Calculated properties

full-Heusler LiRhGa2 / r²SCAN / free-carrier plasma energy without interband screening: 7.58 eV / ħω of the lowest plasmon: 13.76 eV / Q_LSP (−ε′/ε″) at 633 nm: 0.60 / solar absorptance of an opaque sample: 31 % / visible light transmittance of a 10 nm film: 46 % / avg. Im ε_inter for λ from 800 to 2500 nm: 13
hexagonal Ag3In (P6_3/mmc) / r²SCAN / free-carrier plasma energy without interband screening: 7.97 eV / smallest principal Drude plasma energy ħω_p: 7.71 eV / Q_LSP (−ε′/ε″) at 633 nm: 1.2 / solar absorptance of an opaque sample: 18 % / visible light transmittance of a 10 nm film: 34 % / hyperbolic bandwidth: 0.00 eV